Calculated properties

| Crystal | Symmetry | Case | Functional | Remark | Result |
|---|---|---|---|---|---|
| Si(110) surface with each topmost Si atom bonded to one H atom | - | etch step Br2(g) → Br (held as an anion, near the surface but with no covalent bond to it) + Br (on a further Si and its neighbour Si), with the surface's Si-Si parted (the first reaction of Br2 near the Si-Si chain bond of (*Si)(*SiH)2SiBr), computational cell spanning 1.25 nm² in the surface plane | r²SCAN+rVV10 | not checked against measurements | reactant adsorption energy (negative if bound) -0.33 eV; energy change on forming the product from the separated reactants 0.18 eV |
| hydroxylated monoclinic ZrO<sub>2</sub> (-111) facet with 4.5 μ-OH groups per nm² | - | C atom (bonded to 2 H, N and C; one of 4 alike) of intact adsorbed Hf(NEtMe)4, adsorbate coverage of 0.75 per nm² | PBEsol ΔSCF on r²SCAN+rVV10 geometries | not checked against measurements; at best metastable, as a reacted form is lower; a bond of the surface opens | E<sub>B</sub>(C 1s) − E<sub>B</sub>(C 1s of C bonded to 2 H, N and C in gas-phase Hf(NEtMe)4) -1.15 eV |
| clean surface of amorphous HfO<sub>2</sub> | - | etch step NF3(g) → 2 F (each on 1 Hf) + NF (on 1 O), with the surface's Hf-O parted (NF3 breaking its N-F bond), simulation cell with a 1.19 nm² cross-section parallel to the surface | transition-state theory on RPBE//r²SCAN+rVV10 | not checked against measurements; one patch of a glass that a learned potential made | base-10 logarithm of the forward rate per unoccupied site in s⁻¹, from the gas at 1 Torr, 25 °C -3.3; base-10 logarithm of the forward rate per unoccupied site in s⁻¹, from the gas at 1 Torr, 250 °C -1.2; base-10 logarithm of the forward rate per unoccupied site in s⁻¹, from the gas at 1 Torr, 600 °C 0.1 |
| amorphous In-Zn oxide (In:Zn = 1:2) | - | Zn atom (bonded to 4 O; 3.93 Å from the defect) at an O vacancy with two H 4.1 and 4.2 Å away (charge 0; as two H on metals; the missing O was bonded to 4 In; the metals nearest to the vacant site are In at 2.3 Å, In at 2.6 Å, In at 2.6 Å, In at 2.8 Å and Zn at 3.0 Å) | LAK on r²SCAN geometries | such values missed their lab check; a learned potential made the glass | ⁶⁷Zn NMR quadrupolar coupling parameter C_Q 22.7 MHz |
| indium gallium zinc oxide (InGaZnO<sub>4</sub>) | P2/m | Zn-site vacancy neighboring antisite Ga on the Zn sublattice (V<sub>Zn</sub>–Ga<sub>Zn</sub>), cation-ordered cell, M = 1 μB at charge +2, M = 0 μB at charge +1 | DD-r²SCAN | one charge is never the lowest (negative U); such values missed their lab check | 0 K emission peak width (FWHM) for capture of a CBM electron by the +2 charge state 0.59 eV |
| bare wurtzite ZnO(10-10) after O → 2 Cl substitution at 1.5 nm⁻² | - | recoil ejection of Zn from the surface, outward normal recoil of Zn (2 Zn-O, 2 Zn-Cl surface bonds, depth 2.85 Å below the top atom), cell area 1.34 nm², 0 K | RPBE on r²SCAN geometries | not checked against measurements | energy cost of removing a neutral zinc atom with all atomic positions fixed 5.22 eV |
| bare Ni(111) | - | ordered monolayer of the amine C12H27N (R-NH2 → RNH2*, R = dodecyl), 4.81 molecules per nm², 1 per cell | optB88-vdW on rev-vdW-DF2 geometries | this kind of calculation missed its lab check; such changes were mostly too negative; noisy by about 0.05 eV | coating-induced work function change -3.15 eV |
| bare W(110) surface | - | C atom (in C11H10Co2O5; bonded to O and Co, and to 3 W of the surface; one of 3 alike) of the adsorbed product of the step CCTBA → CO* + C11H10Co2O5* (CCTBA dissociates at its Co-C bond), adsorbate coverage of 0.88 per nm² | r²SCAN ΔSCF on r²SCAN+rVV10 geometries | its lab check passed, but had no case like this; the product may have lower forms | C 1s core-level binding energy relative to E<sub>F</sub> (calibrated against one experimental peak) 284.78 eV |
| pristine Ru(0001) | - | band of the W-F stretch of F bonded to W (one mode per cell) at the reacting site after the step WF6 → WF5* + F*, cell covering 1.0 square nanometres | PBEsol | such values missed their lab check in r2SCAN+rVV10; the product may have lower forms | ν̃_harm 671 cm⁻¹ |
| *CHCCHO → *CHCCO + *H over Rh(100) | - | - | RPBE//rev-vdW-DF2 | not checked against measurements | energy of reaction with all species adsorbed separately -0.28 eV |
| amorphous In-Ga-Zn-O (In:Ga:Zn = 2:3:1) | - | O atom (bonded to 2 In and 1 Ga; 2.64 Å from the defect) at interstitial H (charge -1; as H on metal; nearest metals In at 2.0 Å, In at 2.0 Å, Ga at 2.6 Å, Zn at 3.2 Å and In at 3.3 Å) | LAK on r²SCAN geometries | such values missed their lab check; a learned potential made the glass; usually not the lowest form at this charge | C_Q(¹⁷O) 4.23 MHz |
| amorphous HfO<sub>2</sub> film on amorphous Al<sub>2</sub>O<sub>3</sub> | - | interstitial H (charge -1; 2.3 Å into the amorphous HfO2 from the interface; nearest its centre are H at 0.0 Å, Hf at 2.0 Å and Hf at 2.0 Å) in a stack | PBEsol on HSE06 geometries | atoms' shifts narrowly missed their lab check; one small model of the interface | defect-induced initial-state Hf 4f binding-energy shift for one atom 2.0 Å from the defect center (lower-valued of 2 site types at that distance) -0.46 eV; initial-state Hf 4f BE shift due to the defect for the atom with the higher of 2 distinct values 2.0 Å from its center -0.19 eV; defect-induced initial-state O 1s binding-energy shift for one atom 2.3 Å from the defect center (lower-valued of 2 site types at that distance) -0.43 eV; initial-state O 1s BE shift due to the defect for the atom with the higher of 2 distinct values 2.3 Å from its center -0.36 eV; defect-induced initial-state O 1s binding-energy shift for one atom 2.5 Å from the defect center (lower-valued of 2 site types at that distance) -0.30 eV; initial-state O 1s BE shift due to the defect for the atom with the higher of 2 distinct values 2.5 Å from its center -0.17 eV |
| bare Al(111) | - | O atom (in C5H7CuO2; bonded to C, and to Al of the surface) of the adsorbed product of the step Cu(acac)2 → Cu(acac)* + acac*, coverage 0.91 per nm² | RPBE ΔSCF on r²SCAN+rVV10 geometries | its lab check passed, but had no case like this; the product may have lower forms | O 1s core-level binding energy relative to E<sub>F</sub> (calibrated against one experimental peak) 531.89 eV |
| aqueous-phase Si–N bond scission by F⁻/NH<sub>4</sub>⁺ in the SiN_x model cluster Si(NH<sub>2</sub>)F<sub>2</sub>-NHSiH<sub>3</sub> | - | with 3 extra waters treated explicitly, 1 mol L⁻¹ preassembled etchant, via an associative path other than the lowest path identified | ωB97M-V/C-PCM//B3LYP-D4 | this method missed its lab check; the vibrations don't confirm a saddle; ωB97M-V's Si-N barriers are far below those from measured etch rates | maximum Gibbs energy rise from the reactants or any minimum to a later transition state at 25 °C 37.7 kJ mol⁻¹ |
| bixbyite yttrium(III) oxide | - | H interstitial defect neighboring N replacing O (H<sub>i</sub>–N<sub>O</sub>), charge -1, spin 1/2, about C1 symmetry, nucleus: Y with 5 O at 2.24 to 2.39 Å, 1 N at 2.43 Å and 1 H at 2.53 Å, with the most spin | HSE06 | hardly checked against measurements for such a metal; this charge is never the stable one; the orbital term is left out, and may be large; the isotropic part lacks core polarization | yttrium-89 principal hyperfine coupling closest to zero -25.6 MHz; intermediate-magnitude principal value of the ⁸⁹Y hyperfine tensor -26.9 MHz; ⁸⁹Y principal hyperfine coupling constant (largest in magnitude) -37.3 MHz |
| the aqueous oxidation of the Ge-Si bond of GeH2(OH)-SiH3 (a cluster model of SiGe) by H2SO5 | - | 3 further explicit waters, etchant at 1 mol/L, its parts already together, multistep oxidation | LC-ωPBE-D3(BJ)/SMD//B3LYP-D4 | this method missed its lab check; the change with temperature is unreliable; ωB97M-V's barriers for Ge and SiGe are far above those from measured etch rates | lg(k/s⁻¹) per bond from Eyring theory at 80 °C and c(preassociated etchant) = 1 mol/L -3.4; lg(k/s⁻¹) per bond from Eyring theory at 130 °C and c(preassociated etchant) = 1 mol/L -2.6 |